We ran DFT-r2SCAN on an In atom (bonded to 5 O; 3.23 Å from the defect) at interstitial H (charge -1; as a hydroxyl; nearest metals Zn at 2.4 Å, Ga at 2.5 Å, Zn at 2.6 Å, In at 2.8 Å and In at 3.0 Å) in amorphous In-Ga-Zn oxide (In:Ga:Zn = 5:1:6) (remark: not checked against measurements; a learned potential made the glass; it may ionize in a larger cell; metals trap two of the electrons, and in HSE06 such forms are almost never as stable as charge +1; without the cell's charged background, about 0.2 eV higher per unit of positive charge; with the core hole its sign may differ) and found that its initial-state In 1s binding-energy shift (relative to its element's mean in the defect-free film) is 0.04 eV and its initial-state In 1s binding-energy shift (relative to the same atom without the defect) is 0.08 eV.
When an In atom (bonded to 6 O; 3.50 Å from the defect) at interstitial H (charge -1; as H on metal; nearest metals Zn at 1.6 Å, Zn at 1.8 Å, Ga at 2.6 Å, Zn at 2.7 Å and In at 3.2 Å) in amorphous InGaZnO4 is calculated with DFT-r2SCAN (remark: not checked against measurements; a learned potential made the glass; usually not the lowest form at this charge; without the cell's charged background, about 0.2 eV higher per unit of positive charge; with the core hole its sign may differ), the initial-state In 1s binding-energy shift (relative to its element's mean in the defect-free film) is 0.03 eV and the initial-state In 1s binding-energy shift (relative to the same atom without the defect) is 0.03 eV.
When an In atom (bonded to 6 O; 3.07 Å from the defect) at interstitial H (charge -1; as a hydroxyl; nearest metals In at 2.5 Å, Zn at 2.7 Å, In at 2.7 Å, In at 2.8 Å and In at 3.1 Å) in a-In–Ga–Zn–O with cation ratio In:Ga:Zn = 3:1:1 is calculated with DFT-r2SCAN (remark: not checked against measurements; a learned potential made the glass; it may ionize in a larger cell; metals trap two of the electrons, and in HSE06 such forms are almost never as stable as charge +1; includes a lasting rearrangement of the glass; without the cell's charged background, about 0.2 eV higher per unit of positive charge; with the core hole its sign may differ), the initial-state In 1s binding-energy shift (relative to its element's mean in the defect-free film) is -0.13 eV and the initial-state In 1s binding-energy shift (relative to the same atom without the defect) is 0.15 eV.
We ran DFT-r2SCAN on an In atom (bonded to 6 O; 2.65 Å from the defect) at an O vacancy (charge +2; the missing O was bonded to 2 In and 2 Zn; nearest metals Zn at 2.2 Å, Zn at 2.4 Å, In at 2.5 Å, In at 2.7 Å and Ga at 2.9 Å) in a-In–Ga–Zn–O with cation ratio In:Ga:Zn = 2:1:1 (remark: not checked against measurements; a learned potential made the glass; includes a lasting rearrangement of the glass; without the cell's charged background, about 0.2 eV higher per unit of positive charge; with the core hole its sign may differ) and found that its initial-state In 1s binding-energy shift (relative to its element's mean in the defect-free film) is -0.17 eV and its initial-state In 1s binding-energy shift (relative to the same atom without the defect) is 0.20 eV.
We ran DFT-r2SCAN on an In atom (neighbours O at 2.12, 2.14, 2.15 and 2.15 Å; H at 1.81 Å; nearest metal In at 3.17 Å; 1.81 Å from the defect) at interstitial H (charge -1; as H on metal; nearest metals In at 1.8 Å, In at 2.0 Å, In at 2.4 Å, In at 3.2 Å and In at 3.6 Å) in a-In–Ga–Zn–O with cation ratio In:Ga:Zn = 4:1:1 (remark: not checked against measurements; a learned potential made the glass; the structure isn't a minimum in HSE06; usually not the lowest form at this charge; includes a lasting rearrangement of the glass; without the cell's charged background, about 0.2 eV higher per unit of positive charge; with the core hole its sign may differ) and found that its initial-state In 1s binding-energy shift (relative to its element's mean in the defect-free film) is 0.38 eV and its initial-state In 1s binding-energy shift (relative to the same atom without the defect) is 0.09 eV.
When an In atom (bonded to 5 O; 3.34 Å from the defect) at an O vacancy (charge +2; the missing O was bonded to 3 In and 1 Zn; nearest metals Zn at 2.1 Å, In at 2.5 Å, In at 2.8 Å, In at 2.9 Å and Zn at 3.2 Å) in amorphous In-Ga-Zn oxide (In:Ga:Zn = 5:1:3) is calculated with DFT-r2SCAN (remark: not checked against measurements; a learned potential made the glass; includes a lasting rearrangement of the glass; without the cell's charged background, about 0.2 eV higher per unit of positive charge; with the core hole its sign may differ), the initial-state In 1s binding-energy shift (relative to its element's mean in the defect-free film) is 0.06 eV and the initial-state In 1s binding-energy shift (relative to the same atom without the defect) is -0.13 eV.
We ran DFT-r2SCAN on an In atom (bonded to 6 O; to 5 O without the defect; 2.64 Å from the defect) at an O vacancy (charge +2; the missing O was bonded to 3 In; nearest metals In at 2.3 Å, In at 2.5 Å, In at 2.6 Å, In at 2.6 Å and Ga at 3.5 Å) in amorphous In-Ga oxide (In:Ga = 3:1) (remark: not checked against measurements; a learned potential made the glass; without the cell's charged background, about 0.2 eV higher per unit of positive charge; with the core hole its sign may differ) and found that its initial-state In 1s binding-energy shift (relative to its element's mean in the defect-free film) is -0.18 eV and its initial-state In 1s binding-energy shift (relative to the same atom without the defect) is -0.19 eV.
When an In atom (bonded to 6 O; 3.83 Å from the defect) at an O vacancy (charge +2; the missing O was bonded to 1 In and 3 Zn; nearest metals Zn at 1.9 Å, In at 2.1 Å, Zn at 2.2 Å, Zn at 3.1 Å and Zn at 3.2 Å) in a-In-Zn-O (cation ratio In:Zn = 1:1) is calculated with DFT-r2SCAN (remark: not checked against measurements; a learned potential made the glass; without the cell's charged background, about 0.2 eV higher per unit of positive charge; with the core hole its sign may differ), the initial-state In 1s binding-energy shift (relative to its element's mean in the defect-free film) is -0.03 eV and the initial-state In 1s binding-energy shift (relative to the same atom without the defect) is 0.35 eV.
When an In atom (bonded to 5 O; 3.32 Å from the defect) at interstitial H (charge +1; as a hydroxyl; nearest metals In at 2.7 Å, In at 2.7 Å, In at 2.8 Å, In at 3.1 Å and In at 3.3 Å) in amorphous In2O3 is calculated with DFT-r2SCAN (remark: not checked against measurements; a learned potential made the glass; includes a lasting rearrangement of the glass; without the cell's charged background, about 0.2 eV higher per unit of positive charge; with the core hole its sign may differ), the initial-state In 1s binding-energy shift (relative to its element's mean in the defect-free film) is -0.16 eV and the initial-state In 1s binding-energy shift (relative to the same atom without the defect) is -0.19 eV.
When an In atom (bonded to 5 O; to 6 O without the defect; 2.44 Å from the defect) at an O vacancy holding two H (charge +2; as one H on metal and a hydroxyl; the missing O was bonded to 1 In and 3 Zn; nearest metals Zn at 2.0 Å, Zn at 2.3 Å, Zn at 2.4 Å, In at 2.4 Å and Zn at 3.2 Å) in amorphous In-Zn oxide (In:Zn = 1:3) is calculated with DFT-r2SCAN (remark: not checked against measurements; a learned potential made the glass; without the cell's charged background, about 0.2 eV higher per unit of positive charge; with the core hole its sign may differ), the initial-state In 1s binding-energy shift (relative to its element's mean in the defect-free film) is 0.80 eV and the initial-state In 1s binding-energy shift (relative to the same atom without the defect) is 0.47 eV.
When an In atom (bonded to 5 O; 3.45 Å from the defect) at an O vacancy holding two H (charge 0; as two H on metals; the missing O was bonded to 3 In; nearest metals In at 1.7 Å, In at 2.3 Å, In at 2.3 Å, In at 3.1 Å and In at 3.6 Å) in amorphous In-Ga-Zn oxide (In:Ga:Zn = 10:1:1) is calculated with DFT-r2SCAN (remark: not checked against measurements; a learned potential made the glass; with the core hole its sign may differ), the initial-state In 1s binding-energy shift (relative to its element's mean in the defect-free film) is 0.26 eV and the initial-state In 1s binding-energy shift (relative to the same atom without the defect) is 0.18 eV.
We ran DFT-r2SCAN on an In atom (bonded to 6 O; 3.81 Å from the defect) at an O vacancy holding one H (charge +1; as H on metal; the missing O was bonded to 2 In and 2 Ga; nearest metals Ga at 1.8 Å, Ga at 2.1 Å, In at 2.5 Å, In at 2.5 Å and Zn at 3.2 Å) in a-In–Ga–Zn–O with cation ratio In:Ga:Zn = 4:2:3 (remark: not checked against measurements; a learned potential made the glass; without the cell's charged background, about 0.2 eV higher per unit of positive charge; with the core hole its sign may differ) and found that its initial-state In 1s binding-energy shift (relative to its element's mean in the defect-free film) is -0.04 eV and its initial-state In 1s binding-energy shift (relative to the same atom without the defect) is 0.07 eV.